one Si atom replacing Mo in the Mo(110)/a-Al2O3/Mo(110) structure with 6.2 added O per nm², at interface 1 in the electrode's terminating plane, bound to 6 Mo + 3 O, defect density 8.9×10¹³ per cm²
functional: r2SCAN
remark: one site in one model
length of the Si atom's shortest bond, to Mo: 2.51 Å
Bader charge of the Si atom: -0.35 e

monoclinic HfO2 (P21/c) alloyed with Si at 6.25% of the metal sites, in-plane cell vectors of the polar phase's (001) plane scaled by +2% biaxial strain, own orientation of lowest energy, one special quasi-random Hf30Si2O64 cell
functional: r2SCAN+rVV10
mean Born effective charge of Si: 4.06 e
mean Born effective charge of Hf: 5.10 e
mean Born effective charge of O: -2.52 e

the gas-phase dissociative ionization e⁻ + HfCpCl → HfCl⁺ + Cp + 2 e⁻
functional: CCSD(T)//ωB97X-D3(BJ)
remark: not checked against measurements; a ground state's spin is unsure
thermochemical threshold energy at 0 K: 11.65 eV

aqueous [Ru(H2O)6]²⁺, octahedral, singlet
functional: B3LYP-D4/C-PCM with 12 explicit outer waters
remark: a structure keeps a stray imaginary mode
mean bond length from Ru to water: 2.155 Å
mean number of hydrogen bonds donated to the outer waters: 12
mean number of hydrogen bonds accepted from the outer waters: 4.7

niobium boride NbB2 (space group P6/mmm, No. 191), Ru diffusion by exchange with a vacancy, Nb-site substitutional–vacancy pair, vacancy also on the Nb site
functional: PBEsol on r2SCAN geometries
remark: not checked against measurements; an upper bound; a lower path may be missing; activation energies built on it missed their lab check
migration barrier (within the (001) plane): 5.00 eV
upper bound on the migration barrier (in all three dimensions): 7.98 eV
top of the highest hop in which the guest moves (above the lowest guest-vacancy pair): 2.87 eV

amorphous In-Ga-Zn oxide (In:Ga:Zn = 1:3:2), Zn atom (bonded to 4 O; 3.59 Å from the defect) at an O vacancy holding one H (charge -1; as H on metal; the missing O was bonded to 3 Ga; nearest metals Ga at 1.6 Å, Ga at 1.8 Å, Ga at 2.1 Å, Ga at 3.4 Å and Ga at 3.6 Å)
functional: r2SCAN
remark: not checked against measurements; a learned potential made the glass; metals trap two of the electrons, and in HSE06 such forms are almost never as stable as charge +1; without the cell's charged background, about 0.2 eV higher per unit of positive charge; with the core hole its sign may differ
initial-state Zn 1s binding-energy shift (relative to its element's mean in the defect-free film): -0.04 eV
initial-state Zn 1s binding-energy shift (relative to the same atom without the defect): 0.00 eV

OH-terminated amorphous HfO2 (6.7 OH nm⁻²), reaction [C4H10O3Si]H* + HfCp(NMe2)3 → [C4H10O3Si]Hf(C5H5)(NMe2)2* + HNMe2 (HfCp(NMe2)3 = (cyclopentadienyl)tris(dimethylamido)hafnium) at a full inhibitor layer of butyltrihydroxysilane (bound by Si(nBu)(OH)3 + OH* → SiC4H11O3* + H2O; 4.2 per nm²), less one molecule per cell,, 1.19 nm² surface unit cell, gas-phase pressure of 10 Pa
functional: transition-state theory on HSE06-D3(BJ)//r2SCAN+rVV10
remark: not checked against measurements; an unconfirmed saddle; one patch of a glass that a learned potential made; the reference layer relaxed to a lower form; the separated products may be too high; with estimated vibrations
log10 of the net rate per site in s⁻¹, ignoring competing reactions (150 °C): 3.6
log10 of the net rate per site in s⁻¹, ignoring competing reactions (250 °C): 2.1
log10 of the net rate per site in s⁻¹, ignoring competing reactions (350 °C): 1.1

amorphous In-Zn mixed oxide with a molar In-to-Zn ratio of 5:1, O atom (bonded to 3 In and 1 Zn; 2.78 Å from the defect) at an O vacancy (charge 0; the missing O was bonded to 3 In and 1 Zn; nearest metals In at 1.8 Å, Zn at 2.4 Å, In at 2.6 Å, In at 2.7 Å and In at 3.0 Å)
functional: r2SCAN
remark: such values missed their lab check; a learned potential made the glass; it may ionize in a larger cell
quadrupole coupling C_Q of ¹⁷O: 3.98 MHz
field-gradient asymmetry η: 0.28

Mo(110) (clean surface), reaction HfCl4 → HfCl3* + Cl* at a full inhibitor layer of butanal (bound by butanal → C4H7O* + ½ H2; 5.9 per nm²), 1.54 nm² periodic slab model
functional: r2SCAN+rVV10
remark: includes a rearrangement of the surface
reacting Hf-Cl distance at the transition state: 3.29 Å
reacting Cl-Mo distance at the transition state: 3.94 Å

gas-phase protolysis Ru(C2H5)Cp(CO)2 + HN(CH3)2 → Ru(N(CH3)2)Cp(CO)2 + C2H6
functional: PBE0-D3(BJ)//ωB97X-D3(BJ)
remark: the same calculation in ωB97M-V missed its lab check on transition metals' reaction enthalpies
reaction enthalpy at 298 K: 18.7 kJ/mol

interstitial In atom in amorphous hydrogenated silicon nitride, a-SiN:H, containing 20 at.% H, net charge 0, mean of per-cell minimum-energy sites
functional: r2SCAN
remark: the glass is a bond-switching model; the guest binds to a flaw of the glass in some cells
Bader charge of In: 0.40 e
net spin moment: 1 μB

CH3N(CH3)CH2C(CH3)O adsorbed on the (010) surface of NiSi with mixed Ni/Si termination (lattice parameters b < a < c)
functional: detailed balance with unit sticking on RPBE//rev-vdW-DF2
remark: the same calculation in rev-vdW-DF2 missed its lab check on binding energies
log10 of the desorption rate constant in s⁻¹ (200 °C): 9.2
log10 of the desorption rate constant in s⁻¹ (300 °C): 11.2
log10 of the desorption rate constant in s⁻¹ (400 °C): 12.6

HCHO on the bare (101) surface of anatase TiO2, associative (non-dissociative) adsorption at 0.86 nm⁻²
functional: rev-vdW-DF2//r2SCAN+rVV10
adsorption energy (negative if bound): -0.87 eV

cleavage of the FeS–S bond in gas-phase FeS2
functional: B2GP-PLYP-D3(BJ)//ωB97X-D3(BJ)
remark: not checked against measurements; a ground state's spin is unsure
bond dissociation energy at 0 K: 2.81 eV

strontium-doped tetragonal ZrO2 (space group P42/nmc) with Sr on 3.12% of its cation sites and compensating vacancies on 1.56% of its O sites, in-plane cell vectors of the polar phase's (111) plane scaled by +3% biaxial strain, own orientation of lowest energy, one special quasi-random Zr31SrO63 cell
functional: r2SCAN+rVV10
remark: the tetragonal cell is distorted, and is tetragonal only on average
mean Bader charge of Sr: 1.60 e
mean Bader charge of Zr: 2.69 e
mean Bader charge of O: -1.35 e

O⁻ formation from gas-phase TiOF⁻ by neutral loss of TiF
functional: ωB97M-V//ωB97X-D3(BJ)
remark: not checked against measurements; unsure, as CCSD(T) disagrees; a ground state's spin is unsure
dissociation energy at 0 K: 6.54 eV